Computed values

Cd2Pr(10-10) [P6/mmm], 8.8 Å film by PBEsol+U+SOC → density of states within about 0.2 eV of the Fermi level 1.436 states/eV per atom, largest spin moment on one atom 2.413 μB, largest orbital moment on one atom, in size 0.258 μB
cobalt phosphorus trisulfide [C2/m], two-dimensional (2D) nanosheet, 2 layers by DFT (LDA) → density of states within about 0.2 eV of the Fermi level 0.132 states/eV per atom
NbCrSr2O6 [C2/m], substitutional S on the O site (SO) (5-fold site), 1 in 18 by DFT-PBEsol (remark: not the ground state) → substitution energy 4.09 eV
AsSeCl [P2_1/m] by HSE06+D3 → volume 25.3 Å³/atom
Ga3Au4Ba2Sb [P-4m2], substitutional As on the Sb site (AsSb), 1 in 4 by PET-MAD-S 1.6 (machine-learned potential) → substitution energy 0.15 eV
Ru2Mg2P [P4/mbm] by DFT-PBEsol → density of states within about 0.2 eV of the Fermi level 0.322 states/eV per atom, shear modulus (Hill average) 62.78 GPa, Young's modulus (Hill average) 164.4 GPa, elastic constant C11 275.8 GPa, elastic constant C12 192.3 GPa, elastic constant C13 61.06 GPa
ScYLa2(11-20) [R3m], 7.0 Å film by DFT-r2SCAN → surface energy 0.90 J/m2
Sn2Hg2RbCs3 [Pm], substitutional Sr on the Rb site (SrRb), 1 in 4 by MACE-MPA-0 (machine-learned potential) (remark: doubtful: it relaxed to a cell whose proportions differ from the given one's by over 8%) → substitution energy -0.14 eV
Au2Sr2Sb(100) [Immm], 11.4 Å film by DFT-HSE06 → work function 3.09 eV
CdGa4Bi4S [R3m], (010) surface, 6.6 Å film by HISS → electron affinity 4.01 eV
ZrHfGe [P-62m] by SG4 (remark: doubtful: it includes the strain energy of another functional's geometry) → formation energy -0.72 eV/atom
La2Ir2Pt2P3 [I-4m2] by PET-MAD-S 1.6 (machine-learned potential) → volume 18.4 Å³/atom
Bi2ZnBa2 [Cmc2_1], substitutional Se on the Bi site (SeBi) (8-fold site), 1 in 12 by PET-MAD-S 1.6 (machine-learned potential) → substitution energy -2.08 eV
Ga4IrFeY2(110) [Amm2], 8.9 Å film by DFT-r2SCAN (remark: not the ground state) → mean distance to the nearest neighbour 2.597 Å, distance between the film's outermost nuclei 8.188 Å, shortest distance between two atoms 2.438 Å
Ti2LaSrO6 [I-42m], neutral La-on-Sr antisite (LaSr), 40-atom cell by HSEsol → density of states within about 0.4 eV of the Fermi level 0.265 states/eV per atom
CdZnAu4Si2Se8 [Pm] by DFT-PBEsol (remark: doubtful) → mean electron effective mass 0.24 m_e
Zr3Nb2CN4 [Cm], Ti substituting for Nb (next to 3 C and 3 N), 1 in 6 by DFT-HSE06 → density of states within about 0.4 eV of the Fermi level 0.290 states/eV per atom
TbCsS2(11-20) [R-3m], 8.1 Å film by DFT-PBEsol → net magnetic moment 1.50 μB/atom
Mn2NbZr(110) [Fm-3m], 8.7 Å film by DFT (LDA) (remark: doubtful: the result may owe much to the strain of another method's geometry) → largest spin moment on one atom 2.237 μB
LaPdGa [P-62m], (10-10) surface, 18.6 Å film by DFT-r2SCAN → theoretical band gap 0.00 eV
AuSrSbSe3 [P2_1/m] by r2SCAN+SOC → density of states within about 0.4 eV of the Fermi level 0.085 states/eV per atom
Sc2SnAs [R-3m], neutral Sc-on-As antisite, 28-atom cell by DFT-r2SCAN → density of states within about 0.4 eV of the Fermi level 0.662 states/eV per atom
Ti2Se3(10-11) [R-3c], 7.8 Å film by r2SCAN+SOC → electron affinity 4.63 eV
GaInS2 [P6_3mc] by DFT-r2SCAN → theoretical widest gap near the Fermi level 1.501 eV, theoretical gap between filled and empty levels 1.501 eV